DFT results

With r2SCAN, we obtain for an O atom (bonded to 3 In and 1 Ga; 2.99 Å from the defect) at an O vacancy (charge 0; the missing O was bonded to 4 In; nearest metals In at 1.7 Å, In at 1.9 Å, In at 2.4 Å, In at 2.7 Å and In at 3.6 Å) in amorphous In-Ga-Zn oxide (In:Ga:Zn = 2:1:1) (remark: not checked against measurements; a learned potential made the glass; with the core hole its sign may differ) an O 1s BE shift (initial state only) vs. mean O BE of the defect-free film of 0.03 eV and an initial-state O 1s core-level binding energy shift relative to the same atom in the defect-free structure of -0.20 eV.
Calculations on free-standing pristine monolayer 1H-WSe2, at 2% biaxial tension with r²SCAN+rVV10 yield an ε$_{HOMO}$ relative to E$_{vac}$ of -5.44 eV and a lowest unoccupied level relative to vacuum of -3.98 eV.
With ωB97X-D3(BJ), we obtain for gaseous Ru(PF3)4⁺ (doublet, cation of: tetrakis(trifluorophosphine)ruthenium) a zero-point vibrational energy (ZPVE) of 1.225 eV.
With PBE0-D3(BJ), we obtain for the gas-phase reaction As(OiPr)3 + NH3 → As(NH2)(OiPr)2 + iPrOH a magnitude of the imaginary frequency at the transition state of 600 cm-1, an interatomic distance between nitrogen and hydrogen in the transition state, for the bond that breaks of 1.145 angstrom, an interatomic distance between arsenic and oxygen in the transition state, for the bond that breaks of 2.200 angstrom, a d$_{TS}$(O-H), forming bond of 1.368 angstrom and a d$_{TS}$(As-N), forming bond of 1.964 angstrom.
Calculations on the N$_{Si}$ defect in beta-Si$_{3}$N$_{4}$ (total magnetic moment 1 μB for q = 0 and 0 μB for q = -1, metastable configuration at q = -1) with HSE06 (remark: such values missed their lab check) yield a FWHM at 0 K of the luminescence from electron capture by a centre of charge 0 of 0.52 eV and a full width at half maximum of the emission band at 0 K for hole capture at charge -1 of 0.53 eV.
Calculations on formation of cyclo[C(CC)CCC(CH)CHCH]* and H* from cyclo[C(CC)CCC(CH$_{2}$)CHCH]* on the Ru(10$\bar{1}$5) facet with r²SCAN+rVV10//rev-vdW-DF2 (remark: not checked against measurements) yield a surface reaction energy ΔE, each adsorbate in its own cell of 0.22 eV.
Calculations on GaN (wurtzite), Y content 16.7% of cation sites (σ = 0, single SQS configuration, Ga$_{40}$Y$_{8}$N$_{48}$) with HSE06 (remark: the same calculation in r2SCAN+rVV10 missed its lab check) yield an in-plane optical dielectric constant (perpendicular to c) of 5.37 and an ε$_{∞}$,∥ of 5.47.
Calculations on a Ga atom (neighbours O at 1.81, 1.82, 1.86 and 2.00 Å; nearest metal Ga at 3.14 Å; 2.42 Å from the defect) at interstitial H (charge +1; as a hydroxyl; nearest metals Ga at 2.4 Å, Zn at 2.8 Å, In at 2.8 Å, In at 3.4 Å and In at 3.5 Å) in amorphous mixed oxide of indium, gallium and zinc in the atomic proportions 2:3:1 with r2SCAN (remark: such values missed their lab check; a learned potential made the glass) yield a quadrupole interaction constant C_Q of the ⁷¹Ga nucleus of 25.3 MHz and an electric-field-gradient (EFG) asymmetry η of 0.14.
With ωB97M-V/SMD//B3LYP-D4, we obtain for Si–N bond cleavage in SiH$_{2}$(NH$_{2}$)–NHSiH$_{3}$ (cluster model of H-rich nitride or polysilazane) by HF in aqueous solution (microsolvated by 3 extra waters, 1 mol/L etchant, associative route) (remark: this method missed its lab check; in ωB97M-V/SMD it lies below a neighboring minimum, so is no barrier from that side) a Gibbs free energy of TS3 (Si-N bond cleavage) relative to the separated reactants at 25 °C of -46.6 kJ mol⁻¹.
With ωB97M-V/SMD//B3LYP-D4, we obtain for the wet-etch reaction in which aqueous HF$_{2}$⁻ breaks the Si-Si bond of silicon modeled as a SiH(SiH$_{3}$)(OH)-SiH$_{3}$ cluster (microsolvated by 3 extra waters, 1 mol/L etchant, associative route) (remark: this method missed its lab check) a relative Gibbs energy of the post-reaction complex (25 °C, separated reactants as zero) of -108.6 kJ mol⁻¹.
With HSE06 on r²SCAN geometries, we obtain for an In atom (with a share of the trapped electrons; neighbours O at 2.10, 2.16, 2.20 and 2.56 Å; nearest metal In at 2.83 Å; 5.02 Å from the defect) at interstitial H (charge -1; as a hydroxyl; nearest metals Ga at 2.4 Å, Zn at 2.6 Å, Zn at 2.8 Å, In at 2.9 Å and Ga at 3.0 Å) in amorphous mixed oxide of indium, gallium and zinc in the atomic proportions 4:2:3 (remark: such values missed their lab check, which had only other elements; a learned potential made the glass; metals trap two of the electrons, and in HSE06 such forms are almost never as stable as charge +1) a ¹¹⁵In quadrupolar coupling constant C_Q of -183 MHz and an electric-field-gradient (EFG) asymmetry η of 0.67.
Calculations on Ta_Hf at the 180° domain wall on (100) in polar orthorhombic Hf$_{0.5}$Zr$_{0.5}$O$_{2}$ (space group Pca2_1) (with the tetragonal pattern reversed and the polar layers in register, cations ordered in planes that alternate along c, charge +1, defect at (0, 0, 0) of the non-polar parent's cell, one defect per 51 Å² of wall) with r²SCAN on r²SCAN+rVV10 geometries (remark: not checked against measurements; uncorrected for its images' field, which can attract the wall) yield an E$_{b}$ to the domain wall (positive if attractive) of 0.082 eV and a defect energy offset between the two domains, magnitude of 0.004 eV.